DFT results

According to ωB97X-D3(BJ), gaseous Ag(allyl)⁺ (doublet, cation of: (allyl)silver) has a Hirshfeld charge on the Ag atom of 0.70 e, a Hirshfeld charge on the allyl ligand of 0.30 e, a Hirshfeld spin population on the Ag atom of 0.12 and a Hirshfeld spin population on the allyl ligand of 0.88.
At the ωB97X-D3(BJ) level, gaseous AgCl(CO)⁻ (doublet, anion of: carbonylchlorosilver) shows a Hirshfeld charge on the Ag atom of 0.09 e, a Hirshfeld charge on the Cl atom of -0.57 e, a Hirshfeld charge on the carbonyl ligand of -0.51 e, a Hirshfeld spin population on the Ag atom of 0.23, a Hirshfeld spin population on the Cl atom of 0.03 and a Hirshfeld spin population on the carbonyl ligand of 0.74.